DFT results

When W–O bond scission in WO2(OH)-OWO2OH, a molecular model of WO3, via acidic hydrolysis with H3O⁺ in water (3 further explicit waters, etchant at 1 mol/L, hydrolysis) is calculated with ωB97M-V/SMD//B3LYP-D4 (remark: this method missed its lab check; the metal has fewer neighbors than in many solids, so may react far more easily than its film; the metal may hold too few waters; ωB97M-V's barriers on metals are below measured ones; forms with a further bridge, which can be much lower, were left out), the gas-phase electronic part of the Gibbs energy barrier at 25 °C is 17.8 kJ/mol, the continuum solvation part of the Gibbs energy barrier at 25 °C is 30.1 kJ/mol, the zero-point part of the Gibbs energy barrier at 25 °C is -4.1 kJ/mol, the thermal enthalpy part of the Gibbs energy barrier at 25 °C is -1.3 kJ/mol and the entropic (-TΔS) part of the Gibbs energy barrier at 25 °C is 0.6 kJ/mol.

When scission of the Sn-O linkage in Sn(OH)3-OSn(OH)2CH3, a cluster model for a tin-oxo photoresist, by the HF2⁻ anion in water (3 further explicit waters, etchant at 1 mol/L, a path on which the metal first binds the new group) is calculated with ωB97M-V/SMD//B3LYP-D4 (remark: this method missed its lab check; the metal has fewer neighbors than in many solids, so may react far more easily than its film; the metal may hold too few waters; ωB97M-V's barriers on metals are below measured ones; forms with a further bridge, which can be much lower, were left out), the gas-phase electronic part of the Gibbs energy barrier at 25 °C is 69.9 kJ/mol, the continuum solvation part of the Gibbs energy barrier at 25 °C is -33.1 kJ/mol, the zero-point part of the Gibbs energy barrier at 25 °C is 2.9 kJ/mol, the thermal enthalpy part of the Gibbs energy barrier at 25 °C is -2.9 kJ/mol and the entropic (-TΔS) part of the Gibbs energy barrier at 25 °C is 6.0 kJ/mol.

When N(CH3)4⁺-assisted Si–N cleavage by aqueous OH⁻ in the Si(CH3)3-NHSiH3 model of SiCN (3 further explicit waters, etchant at 1 mol/L, its parts already together, associative path) is calculated with ωB97M-V/SMD//B3LYP-D4 (remark: this method missed its lab check; ωB97M-V's Si-N barriers are far below those from measured etch rates), the gas-phase electronic part of the Gibbs energy barrier at 25 °C is -28.0 kJ/mol, the continuum solvation part of the Gibbs energy barrier at 25 °C is 54.0 kJ/mol, the zero-point part of the Gibbs energy barrier at 25 °C is 4.7 kJ/mol, the thermal enthalpy part of the Gibbs energy barrier at 25 °C is -2.3 kJ/mol and the entropic (-TΔS) part of the Gibbs energy barrier at 25 °C is 60.3 kJ/mol.

We ran ωB97M-V/SMD//B3LYP-D4 on aqueous-phase Hf–O bond breaking by HCl in the Hf(OH)3-OTi(OH)3 cluster modelling doped or mixed-composition HfO2 (3 further explicit waters, etchant at 1 mol/L, its parts already together, a path on which the metal first binds the new group) (remark: this method missed its lab check; the metal has fewer neighbors than in many solids, so may react far more easily than its film; the metal may hold too few waters; ωB97M-V's barriers on metals are below measured ones; forms with a further bridge, which can be much lower, were left out) and found that its gas-phase electronic part of the Gibbs energy barrier at 25 °C is 38.2 kJ/mol, its continuum solvation part of the Gibbs energy barrier at 25 °C is 18.9 kJ/mol, its zero-point part of the Gibbs energy barrier at 25 °C is 1.0 kJ/mol, its thermal enthalpy part of the Gibbs energy barrier at 25 °C is -4.3 kJ/mol and its entropic (-TΔS) part of the Gibbs energy barrier at 25 °C is 10.9 kJ/mol.

When Si-H bond cleavage in SiH(SiH3)2-H (Si cluster model) by aqueous HF (6 further explicit waters, etchant at 1 mol/L, associative path) is calculated with ωB97M-V/SMD//B3LYP-D4 (remark: this method missed its lab check), the gas-phase electronic part of the Gibbs energy barrier at 25 °C is 29.0 kJ/mol, the continuum solvation part of the Gibbs energy barrier at 25 °C is 2.7 kJ/mol, the zero-point part of the Gibbs energy barrier at 25 °C is 1.3 kJ/mol, the thermal enthalpy part of the Gibbs energy barrier at 25 °C is 1.1 kJ/mol and the entropic (-TΔS) part of the Gibbs energy barrier at 25 °C is 49.7 kJ/mol.

When the Ge(SiH3)F2-SiH3 + HO2⁻ reaction in aqueous solution (Ge–Si bond oxidation, SiGe cluster model) (3 further explicit waters, etchant at 1 mol/L, multistep oxidation) is calculated with ωB97M-V/SMD//B3LYP-D4 (remark: this method missed its lab check; rough, as its top isn't a saddle; ωB97M-V's barriers for Ge and SiGe are far above those from measured etch rates), the gas-phase electronic part of the Gibbs energy barrier at 25 °C is 76.4 kJ/mol, the continuum solvation part of the Gibbs energy barrier at 25 °C is -6.0 kJ/mol, the zero-point part of the Gibbs energy barrier at 25 °C is -10.8 kJ/mol, the thermal enthalpy part of the Gibbs energy barrier at 25 °C is 3.5 kJ/mol and the entropic (-TΔS) part of the Gibbs energy barrier at 25 °C is -8.8 kJ/mol.

We ran ωB97M-V/SMD//B3LYP-D4 on the aqueous cleavage of the Si-O bond of SiF3-OAl(OH)3⁻ (a cluster model of a silicate of Al) by acid hydrolysis with H3O⁺ (3 further explicit waters, etchant at 1 mol/L, associative path) (remark: this method missed its lab check; the metal has fewer neighbors than in many solids, so may react far more easily than its film; the metal may hold too few waters; forms with a further bridge, which can be much lower, were left out) and found that its gas-phase electronic part of the Gibbs energy barrier at 25 °C is 64.1 kJ/mol, its continuum solvation part of the Gibbs energy barrier at 25 °C is -21.2 kJ/mol, its zero-point part of the Gibbs energy barrier at 25 °C is -4.1 kJ/mol, its thermal enthalpy part of the Gibbs energy barrier at 25 °C is -2.8 kJ/mol and its entropic (-TΔS) part of the Gibbs energy barrier at 25 °C is 7.4 kJ/mol.

When Sn–O bond cleavage in Sn(OH)3-OSn(OH)3 (a cluster model of SnO2) by OH⁻ in aqueous solution (4 further explicit waters, etchant at 1 mol/L, hydrolysis) is calculated with ωB97M-V/SMD//B3LYP-D4 (remark: this method missed its lab check; the metal has fewer neighbors than in many solids, so may react far more easily than its film; the metal may hold too few waters; ωB97M-V's barriers on metals are below measured ones; forms with a further bridge, which can be much lower, were left out), the gas-phase electronic part of the Gibbs energy barrier at 25 °C is 69.9 kJ/mol, the continuum solvation part of the Gibbs energy barrier at 25 °C is -19.4 kJ/mol, the zero-point part of the Gibbs energy barrier at 25 °C is -4.0 kJ/mol, the thermal enthalpy part of the Gibbs energy barrier at 25 °C is 0.0 kJ/mol and the entropic (-TΔS) part of the Gibbs energy barrier at 25 °C is -1.2 kJ/mol.

We ran ωB97M-V/SMD//B3LYP-D4 on the aqueous cleavage of the Ge-Ge bond of Ge(OGeH3)(GeH3)2-GeH3 (a cluster model of germanium under its native oxide) by HF (3 further explicit waters, etchant at 1 mol/L, direct path with no adduct) (remark: this method missed its lab check; ωB97M-V's barriers for Ge and SiGe are far above those from measured etch rates) and found that its gas-phase electronic part of the Gibbs energy barrier at 25 °C is 123.6 kJ/mol, its continuum solvation part of the Gibbs energy barrier at 25 °C is -43.2 kJ/mol, its zero-point part of the Gibbs energy barrier at 25 °C is 4.2 kJ/mol, its thermal enthalpy part of the Gibbs energy barrier at 25 °C is -0.8 kJ/mol and its entropic (-TΔS) part of the Gibbs energy barrier at 25 °C is 56.2 kJ/mol.

When the aqueous cleavage of the Si-O bond of Si(OH)3-OB(OH)3⁻ (a cluster model of borosilicate glass) by H2PO4⁻ (3 further explicit waters, etchant at 1 mol/L, associative path) is calculated with ωB97M-V/SMD//B3LYP-D4 (remark: this method missed its lab check; continuum solvation is poor at so high a charge), the gas-phase electronic part of the Gibbs energy barrier at 25 °C is 47.3 kJ/mol, the continuum solvation part of the Gibbs energy barrier at 25 °C is 6.0 kJ/mol, the zero-point part of the Gibbs energy barrier at 25 °C is -5.9 kJ/mol, the thermal enthalpy part of the Gibbs energy barrier at 25 °C is -2.1 kJ/mol and the entropic (-TΔS) part of the Gibbs energy barrier at 25 °C is 6.5 kJ/mol.

We ran ωB97M-V/SMD//B3LYP-D4 on the aqueous cleavage of the Si-O bond of Si(OH)3-OC(O)CH3 (a cluster model of deposited SiO2) by H3PO4 (3 further explicit waters, etchant at 1 mol/L, associative path) (remark: this method missed its lab check) and found that its gas-phase electronic part of the Gibbs energy barrier at 25 °C is -137.9 kJ/mol, its continuum solvation part of the Gibbs energy barrier at 25 °C is 99.3 kJ/mol, its zero-point part of the Gibbs energy barrier at 25 °C is 13.1 kJ/mol, its thermal enthalpy part of the Gibbs energy barrier at 25 °C is -6.1 kJ/mol and its entropic (-TΔS) part of the Gibbs energy barrier at 25 °C is 68.3 kJ/mol.

We ran ωB97M-V/SMD//B3LYP-D4 on H3PO4-promoted Si–N hydrolysis of the silicon nitride model cluster Si(NHSiH3)2F-NHSiH3 in water (3 further explicit waters, etchant at 1 mol/L, associative path) (remark: this method missed its lab check; ωB97M-V's Si-N barriers are far below those from measured etch rates) and found that its gas-phase electronic part of the Gibbs energy barrier at 25 °C is 137.2 kJ/mol, its continuum solvation part of the Gibbs energy barrier at 25 °C is -46.3 kJ/mol, its zero-point part of the Gibbs energy barrier at 25 °C is -18.3 kJ/mol, its thermal enthalpy part of the Gibbs energy barrier at 25 °C is 3.7 kJ/mol and its entropic (-TΔS) part of the Gibbs energy barrier at 25 °C is -12.7 kJ/mol.